When Ta2HfSnSe8 in C2/m, monoclinic is calculated with r2SCAN+D3(BJ) (remark: doubtful: the cell and its end members may not have kept one structure), the energy of mixing from TaSnSe4 and TaHfSe4 in the P2/m structure is 13.84 meV/atom.